Computed values

[PBEsol] CoPd2Y2 (Immm), at a pressure of 15 GPa: density of states N(E) averaged over approximately EF ± 0.2 eV = 0.841 states/eV per atom
[r2SCAN+rVV10] Al2C3Ti5 (R-3m), -1% biaxial strain parallel to (11-20): density of states N(E) averaged over approximately EF ± 0.2 eV = 0.311 states/eV per atom
[LDA] MgSc5SnZr (Amm2): density of states N(E) averaged over approximately EF ± 0.2 eV = 1.693 states/eV per atom
[BLYP] Al4NiRu3 (Cmmm), under uniaxial strain of +1.6% in the [001] direction, other dimensions fixed: density of states N(E) averaged over approximately EF ± 0.2 eV = 0.494 states/eV per atom
[HSEsol+SOC] Al3PtW2 (R-3m): density of states N(E) averaged over approximately EF ± 0.2 eV = 0.385 states/eV per atom
[SCAN] MoRu2Si3Zr3 (Amm2), -0.5% [001] uniaxial strain (remark: doubtful: the average over energy may be far from the value at the Fermi level itself, and can even change the other way): density of states N(E) averaged over approximately EF ± 0.2 eV = 0.322 states/eV per atom
[HSE06] Ca4AgSnN2 (Amm2): density of states N(E) averaged over approximately EF ± 0.2 eV = 0.173 states/eV per atom
[LDA] PbSi3 (P-4m2): density of states N(E) averaged over approximately EF ± 0.2 eV = 0.066 states/eV per atom
[PBEsol] AuHfPd (I4mm), using the HfPdCu cell parameters: density of states N(E) averaged over approximately EF ± 0.2 eV = 0.340 states/eV per atom, mean Fermi velocity ⟨vF⟩ = 5.838 10⁵ m/s, GH = 82.69 GPa, Young's modulus (Voigt–Reuss–Hill average) = 226.1 GPa, second-order elastic constant C11 = 323.1 GPa, second-order elastic constant C12 = 288.9 GPa
[LDA] AlMo5Nb4 (P4/mmm): density of states N(E) averaged over approximately EF ± 0.2 eV = 0.854 states/eV per atom
[LDA] CuNb3 (Pm-3n): density of states N(E) averaged over approximately EF ± 0.2 eV = 1.342 states/eV per atom
[PBEsol] Co2Ta (Cmcm), using the TaRh2 cell parameters: density of states N(E) averaged over approximately EF ± 0.2 eV = 1.154 states/eV per atom, spin polarization near the Fermi level = -33.49 %, maximum local spin moment = 0.588 μB
[r²SCAN] Co4Ni3Pt (P3m1): density of states N(E) averaged over approximately EF ± 0.2 eV = 0.990 states/eV per atom, spin polarization near the Fermi level = -71.37 %, GH = 94.47 GPa, Young's modulus (Voigt–Reuss–Hill average) = 247.4 GPa, second-order elastic constant C11 = 379.9 GPa, second-order elastic constant C12 = 162.9 GPa
[WC] Ba6BiCdSb (P-6): density of states N(E) averaged over approximately EF ± 0.2 eV = 0.686 states/eV per atom
[r2SCAN+D3(BJ)] HfSe6TaZr (Cm): density of states N(E) averaged over approximately EF ± 0.2 eV = 0.321 states/eV per atom, GH = 26.55 GPa, Young's modulus (Voigt–Reuss–Hill average) = 64.39 GPa, Poisson's ratio (Voigt–Reuss–Hill average) = 0.213
[PBEsol] VCu2 (Immm): density of states N(E) averaged over approximately EF ± 0.2 eV = 0.692 states/eV per atom, mean Fermi velocity ⟨vF⟩ = 2.702 10⁵ m/s, GH = 49.92 GPa, Young's modulus (Voigt–Reuss–Hill average) = 137.5 GPa, Poisson's ratio (Voigt–Reuss–Hill average) = 0.377, polycrystalline longitudinal sound velocity = 5.509 km/s